{"formula": "polar orthorhombic Hf0.5Zr0.5O2 with Ce substituting for 6.25% of the cations", "case": "(001) film, -2% epitaxial strain, one Hf15Zr15Ce2O64 SQS supercell", "xc": "r2SCAN+rVV10", "mass density [g/cm^3]": 8.388, "effective frequency of the polar phonons [cm⁻¹]": 318}
{"formula": "gas-phase reaction ZnCl2 + CH3OH → Zn(CH3O)Cl + HCl", "xc": "collision-limit rate theory on CCSD(T)//ωB97X-D3(BJ)", "remark": "the same calculation in ωB97M-V missed its lab check on rates; no saddle was found, and the real rate may be far lower", "upper bound on log10 k_HPL at 100 °C (k in cm³/molecule/s)": -21.9, "upper bound on log10 k_HPL at 200 °C (k in cm³/molecule/s)": -19.1, "upper bound on log10 k_HPL at 300 °C (k in cm³/molecule/s)": -17.4, "upper bound on log10 k_HPL at 400 °C (k in cm³/molecule/s)": -16.1}
{"formula": "IGZO (InGaZnO4)", "sg": "P2/m", "case": "P_O defect, cation-ordered structure, O site coordinated by 2 Ga + 2 Zn, average distance 2.03 Å, total magnetic moment 0 μB for q = +1 and 1 μB for q = 0, metastable configuration for q = +1", "xc": "DFT (r2SCAN)", "remark": "one charge is never the lowest (negative U); such energies were too low in their lab check", "E_opt (vertical), electron photoionization to the conduction band from charge 0 [eV]": 1.65, "photon energy of vertical emission on hole capture at charge 0, if radiative [eV]": 0.15}
{"formula": "reaction Ru(cymene)(tmm)(g) + 14 NH3(g) → Ru(s) + 14 HCN(g) + 24 H2(g)", "case": "cymene: p-cymene, tmm: trimethylenemethane", "xc": "optB88-vdW//rev-vdW-DF2", "remark": "this method missed its lab check, putting depositions too far uphill", "electronic energy of reaction [eV]": 29.04, "free energy change of the reaction at 200 °C, 1 bar of each gas [eV]": 8.78, "free energy change of the reaction at 300 °C, 1 bar of each gas [eV]": 5.71, "free energy change of the reaction at 400 °C, 1 bar of each gas [eV]": 2.58}
{"formula": "Sc_Ga–V_N pair at the 180° domain wall lying in the (21-30) plane of wurtzite GaN", "case": "IDB* domain wall, kink-to-kink distance 2½ cells, step carried by the kinks already present, charge +1, two-site defect at (0.333, 0.667, 0) and (-0.333, 0.333, 0) of the nonpolar parent unit cell, planar defect density of 1 per 87 Å² of wall", "xc": "r2SCAN on r2SCAN+rVV10 geometries", "remark": "not checked against measurements; uncorrected for its images' field, which can attract the wall", "defect-to-DW binding energy (positive means attraction) [eV]": 0.463, "absolute domain-to-domain energy difference of the defect [eV]": 0.000}
{"formula": "Ti(0001)-supported Ir4 cluster", "case": "lowest-energy geometry found, no chemical reaction with the support", "xc": "RPBE", "remark": "the same calculation in r2SCAN+rVV10 missed its lab check; the slab's magnetism may be an artefact", "energy gain per atom on clustering of isolated adatoms (positive if clustering is favorable) [eV]": -0.10, "adatom detachment energy (one atom, final state an isolated adatom) [eV]": -0.04, "formation energy per atom with respect to bulk metal [eV]": -1.03, "average binding energy per atom of the supported cluster, free-atom reference (positive = bound) [eV]": 7.56}
{"formula": "Pt2Si", "sg": "I4/mmm", "xc": "TASK", "remark": "not checked against measurements", "Fermi surface area (both spin channels included) [Å⁻²]": 28.2, "vF (Fermi-surface average) [×10⁵ m/s]": 13.2, "g(EF), electronic density of states per atom at the Fermi level [states/(eV atom)]": 0.216}
{"formula": "single Mn atom on freestanding pristine monolayer 1T-PtSe2", "case": "at its most stable site", "xc": "r2SCAN+rVV10", "total spin magnetic moment [μ_B]": 5}
{"formula": "the reactant complex of the gas-phase abstraction Ru(Me-amd)2(CO)2 + H → Ru(CH3NC(CH2)NCH3)(Me-amd)(CO)2 + H2", "case": "doublet; Me-amd: N,N'-dimethylacetamidinate", "xc": "ωB97M-V//ωB97X-D3(BJ)", "remark": "not checked against measurements", "relative enthalpy ΔH at 298 K (isolated reactants taken as zero) [kJ mol⁻¹]": 0.4}
{"formula": "zinc-blende AlAs", "sg": "F-43m", "case": "Nb on Al's site", "xc": "DD-RSH-CAM", "shortest Nb–As bond length, q = +2 [angstrom]": 2.48, "magnitude of the Nb displacement from its lattice site for defect charge +2 [angstrom]": 0.10, "shortest Nb–As bond length, q = +1 [angstrom]": 2.51, "magnitude of the Nb displacement from its lattice site for defect charge +1 [angstrom]": 0.10, "shortest Nb–As bond length, q = 0 [angstrom]": 2.54, "magnitude of the Nb displacement from its lattice site for defect charge 0 [angstrom]": 0.06}
{"formula": "interstitial H near the interface of GeO2 on Ge(001)", "case": "1.7 Å into the amorphous GeO2 from interface 1, bonded to 1 O at charge +1, bonded to 1 H at charge -1", "xc": "HISS", "remark": "one site in one model; one charge is only metastable; the H stays a proton, with its electrons on the stack's own atoms; the same calculation in HSE06 missed its lab check", "thermodynamic transition level ε(+1/0) relative to the Ge valence band maximum [eV]": 1.00}
{"formula": "amorphous SiO2 with 4.1 OH per nm²", "case": "band of the Si-O stretch of OH bonded to Si (mixed with the motion of the slab's own bonds; 2 modes per cell) at the reacting site after the step O-H* + O-SiMe2(NMe2)* → (O)2SiMe2* + HNMe2 (earlier: SiMe2(NMe2)2 binds at O-H and loses NMe2 as HNMe2), 1.5 nm² cell", "xc": "DFT-PBEsol", "remark": "such values missed their lab check in r2SCAN+rVV10; one small patch, and a learned potential made the glass; the product may have lower forms", "intensity-weighted harmonic frequency ΣI_iω_i/ΣI_i [cm⁻¹]": 966}
{"formula": "an adlayer of NH3 on Co(0001)", "case": "0.85 nm² cell", "xc": "RPBE//rev-vdW-DF2", "remark": "not checked against measurements", "average E_ads at 1.2 adsorbates/nm², negative for exothermic adsorption [eV]": -0.40, "average E_ads at 2.4 adsorbates/nm², negative for exothermic adsorption [eV]": -0.30, "average E_ads at 3.5 adsorbates/nm², negative for exothermic adsorption [eV]": -0.20, "average E_ads at 4.7 adsorbates/nm², negative for exothermic adsorption [eV]": -0.13, "average E_ads at 5.9 adsorbates/nm², negative for exothermic adsorption [eV]": 0.02}
{"formula": "CH3N(CH2)NH2(a) → CH3N(CH)NH2(a) + H(a) on the Ni(111) facet", "xc": "harmonic transition-state theory on r2SCAN+rVV10//rev-vdW-DF2", "remark": "the same calculation in rev-vdW-DF2 missed its lab check on barriers", "log10 of the forward rate constant in s⁻¹ at 200 °C": 7.6, "log10 of the forward rate constant in s⁻¹ at 300 °C": 8.6, "log10 of the forward rate constant in s⁻¹ at 400 °C": 9.3, "log10(k_rev/s⁻¹) at 300 °C, per site at unit coverages": 7.4}
{"formula": "Si(100)(2×1) with H–Si–Si–H dimers after taking up 2.5 × 10¹⁴ HCl/cm²", "case": "recoil ejection of H from the surface, H atom 0.32 Å below the topmost atom, with 1 H-Si bond to the surface, recoil along the outward surface normal, 1.18 nm² cell, 0 K", "xc": "DFT (r2SCAN)", "remark": "this method missed its lab check on differences between elements' cohesive energies", "unrelaxed removal energy of neutral H (all atoms fixed) [eV]": 3.72}
{"formula": "amorphous HfO2 with 6.7 OH per nm²", "case": "reaction C3H9OSi* + H* → C3H10OSi at a full inhibitor layer of (dimethylamino)trimethylsilane (bound by SiMe3(NMe2) + H* → SiC3H9* + C2H7N; 2.5 per nm²), 1.19 nm² cell", "xc": "transition-state theory on ωB97M-V//r2SCAN+rVV10", "remark": "r2SCAN+rVV10 missed its lab check on layers' densities and losses; one patch of a glass that a learned potential made", "log10 of the net turnover frequency in s⁻¹ at 150 °C, neglecting competing reactions": -8.7, "log10 of the net turnover frequency in s⁻¹ at 250 °C, neglecting competing reactions": -3.6, "log10 of the net turnover frequency in s⁻¹ at 350 °C, neglecting competing reactions": -0.1, "log10 of the net turnover frequency in s⁻¹ at 450 °C, neglecting competing reactions": 2.4}
{"formula": "gaseous AlH3(SMe2)", "case": "name: (dimethyl sulfide)trihydridoaluminium", "xc": "ωB97M-V//ωB97X-D3(BJ)", "contribution of sulfur 3p atomic orbitals to the molecular orbital holding the excess electron in the dissociated anion [%]": 81, "contribution of hydrogen 1s atomic orbitals to the molecular orbital holding the excess electron in the dissociated anion [%]": 18, "rms radius of the added electron's orbital after fragmentation of the anion [angstrom]": 1.8}
{"formula": "amorphous oxide with a metal composition of In:Ga:Zn = 2:3:1", "case": "O atom (neighbours Ga at 1.85 Å (which has 4 O), Ga at 1.91 Å (4 O), In at 2.29 Å (5 O); 1.82 Å from the defect) at an O vacancy (charge +2; the missing O was bonded to 1 In, 2 Ga and 1 Zn; nearest metals Ga at 1.9 Å, Ga at 2.2 Å, Zn at 2.3 Å, In at 2.7 Å and Ga at 3.0 Å)", "xc": "HSE06 ΔSCF on r2SCAN geometries", "remark": "not checked against measurements; a learned potential made the glass; without the cell's charged background, about 0.2 eV higher per unit of positive charge", "O 1s core-level binding energy shift relative to the O average in the defect-free film [eV]": 0.83}
{"formula": "amorphous In-Zn oxide (In:Zn = 1:1)", "case": "Zn atom (bonded to 5 O; to 4 O without the defect; 3.07 Å from the defect) at an O vacancy (charge +2; the missing O was bonded to 2 In and 2 Zn; nearest metals Zn at 2.3 Å, In at 2.5 Å, In at 2.7 Å, Zn at 3.1 Å and Zn at 3.2 Å)", "xc": "DFT (r2SCAN)", "remark": "such values missed their lab check; a learned potential made the glass", "C_Q(⁶⁷Zn) [MHz]": 13.2, "quadrupolar asymmetry": 0.66}
{"formula": "hydrogen-passivated (2×1) reconstruction of the silicon (001) surface, outside the reaction site", "case": "reaction Cl* + H* → HCl(g) (recombinative desorption) at neighbouring atoms of two dimers in one row (Si-Cl and Ge-H), 2.36 nm² simulation cell", "xc": "HSE06-D3(BJ)//r2SCAN+rVV10", "remark": "not checked against measurements", "reaction energy to the separated products [eV]": 2.87, "energy of reaction to the adsorbed products (desorption not included) [eV]": 2.63, "desorption energy E_des (gaseous product) [eV]": 0.24}
{"formula": "gas-phase dissociation SiH2(OEt)⁻ → SiH(OEt)⁻ + H", "xc": "ωB97M-V//ωB97X-D3(BJ)", "remark": "not checked against measurements", "E_diss at 0 K [eV]": 3.30}
{"formula": "otherwise H-terminated 4H-SiC(0001) with bilayer steps", "case": "reaction CH3* + H* → CH2* + H2(g) (elimination from an adsorbed fragment; the group's H leaves with the other site's H) at an atom of a step's edge and the lower terrace's nearest (C-CH3 and Si-H), 2.62 nm² simulation cell", "xc": "r2SCAN+rVV10", "remark": "not checked against measurements", "reaction energy to the separated products [eV]": 2.05, "energy of reaction to the adsorbed products (desorption not included) [eV]": 2.01, "desorption energy E_des (gaseous product) [eV]": 0.04}
{"formula": "copper (Cu)", "sg": "Fm-3m", "case": "substitutional Cl-S pair (both on Cu sites), 4.62 Å pair in a 108-site cell, parent sites 4.37 Å apart, 2 host atoms common to both first shells", "xc": "DFT (r2SCAN)", "relaxation volume difference ΔΩ_rel (pair minus sum of isolated defects) [Å3]": 0.0, "maximum displacement d_max of the host atoms [angstrom]": 0.11, "Cl Bader charge [e]": -0.60, "shortest Cl-Cu interatomic distance [angstrom]": 2.47, "Cl off-site displacement [angstrom]": 0.19, "S Bader charge [e]": -0.75}
{"formula": "gas-phase reaction AlCl2(OEt) → AlCl2(OH) + C2H4", "xc": "ωB97M-V//PBE0-D3(BJ)", "remark": "not checked against measurements", "single-step enthalpy barrier at 298 K [kJ mol⁻¹]": 258.5, "activation Gibbs energy ΔG‡ at 298 K and 1 bar for a single step [kJ mol⁻¹]": 259, "activation Gibbs energy ΔG‡ at 500 K and 1 bar for a single step [kJ mol⁻¹]": 259, "activation Gibbs energy ΔG‡ at 700 K and 1 bar for a single step [kJ mol⁻¹]": 259}